compound; space group; method; magnetization M [μB per atom]
Nb₂MoTe₄; P6₁; r2SCAN+rVV10; 0.00